| formula | symmetry | functional | result |
|---|---|---|---|
| C9H13N5O6 | P-1 | r²SCAN+rVV10 | first-neighbor distance r(C–C) 1.38 Å |
| SrZnO2 (strontium zincate) | Pna21 | r2SCAN meta-GGA | minimum Zn–O interatomic distance 1.95 Å; minimum Sr–O interatomic distance 2.36 Å |
| C7H8N6O2S | P-1 | r²SCAN+rVV10 | minimum H–N interatomic distance 1.02 Å; minimum C–H interatomic distance 1.08 Å; minimum O–N interatomic distance 1.23 Å; minimum C–N interatomic distance 1.29 Å; minimum C–S interatomic distance 1.74 Å |
| Ba7P3N | Cmcm | r²SCAN+rVV10 | minimum Ba–N interatomic distance 2.71 Å; minimum Ba–P interatomic distance 3.07 Å |
| K2TeO4 (potassium tellurate(VI)) | Fddd | r2SCAN meta-GGA | minimum Te–O interatomic distance 1.82 Å; minimum K–O interatomic distance 2.67 Å |
| Pd2RuSe2 | Ibam | r2SCAN meta-GGA | minimum Ru–Se interatomic distance 2.42 Å; minimum Pd–Se interatomic distance 2.44 Å |
| Pd2O3 (dipalladium trioxide) | Cmmm | r2SCAN meta-GGA | minimum Pd–O interatomic distance 1.95 Å |
| La8S11 | Cmcm | r²SCAN+rVV10 | minimum La–S interatomic distance 2.81 Å |
| La2CoNi3Ge4 | P-4m2 | r2SCAN meta-GGA | minimum Ni–Ge interatomic distance 2.41 Å; minimum Co–Ge interatomic distance 2.42 Å; minimum La–Ge interatomic distance 3.20 Å |
| Ca3GaSb3 | Pnma | r²SCAN+rVV10 | minimum Ga–Sb interatomic distance 2.71 Å; minimum Ca–Sb interatomic distance 3.11 Å |
| Cu2AuGaTe4 | I-42m | r²SCAN+rVV10 | minimum Cu–Te interatomic distance 2.53 Å; minimum Ga–Te interatomic distance 2.63 Å; minimum Au–Te interatomic distance 2.68 Å |
| Sc2MgAu2Zn2Al | P-4m2 | r2SCAN meta-GGA | minimum Au–Al interatomic distance 2.79 Å; minimum Sc–Au interatomic distance 2.79 Å; minimum Sc–Zn interatomic distance 2.81 Å; minimum Mg–Zn interatomic distance 2.84 Å |
| Zr2AlB2 | Cmmm | r2SCAN meta-GGA | first-neighbor distance r(B–B) 1.81 Å; minimum Zr–B interatomic distance 2.51 Å; minimum Al–B interatomic distance 2.56 Å |
| Y4GeSb2Te | P2/m | r²SCAN+rVV10 | minimum Y–Ge interatomic distance 2.94 Å; minimum Y–Sb interatomic distance 3.02 Å; minimum Y–Te interatomic distance 3.08 Å |
| La12Co5Ir | C2/m | r²SCAN+rVV10 | minimum La–Co interatomic distance 2.74 Å; minimum La–Ir interatomic distance 2.85 Å |
| C6H12Ga4O18P6 | P-1 | r²SCAN+rVV10 | minimum H–C interatomic distance 1.09 Å; minimum P–O interatomic distance 1.51 Å; minimum Ga–O interatomic distance 1.80 Å |
| Y3ZrAs4 | Cmmm | r2SCAN meta-GGA | minimum Zr–As interatomic distance 2.79 Å; minimum Y–As interatomic distance 2.86 Å |
| Ru2MnGa | P4/mmm | r2SCAN meta-GGA | minimum Ru–Ga interatomic distance 2.59 Å; minimum Ru–Mn interatomic distance 2.59 Å |
| IrIn6Ge2 | P-62m | r2SCAN meta-GGA | minimum Ir–In interatomic distance 2.80 Å; minimum In–Ge interatomic distance 2.82 Å |
| Y4Ni3Sn | Pmm2 | r2SCAN meta-GGA | first-neighbor distance r(Ni–Ni) 2.47 Å; minimum Ni–Sn interatomic distance 2.67 Å; minimum Y–Ni interatomic distance 2.79 Å |
| Ca7Al13 | P-3m1 | r2SCAN meta-GGA | first-neighbor distance r(Al–Al) 2.69 Å; minimum Ca–Al interatomic distance 3.09 Å |
| Ca2AuGa12 | P4/mmm | r2SCAN meta-GGA | first-neighbor distance r(Ga–Ga) 2.45 Å; minimum Au–Ga interatomic distance 2.62 Å; minimum Ca–Ga interatomic distance 3.23 Å |
| Ni4Zn3Ga2 | C2/m | r2SCAN meta-GGA | first-neighbor distance r(Zn–Zn) 2.43 Å; minimum Ni–Ga interatomic distance 2.44 Å; minimum Ni–Zn interatomic distance 2.49 Å |
| YTiP2 | R-3m | r2SCAN meta-GGA | minimum Ti–P interatomic distance 2.55 Å; minimum Y–P interatomic distance 2.77 Å |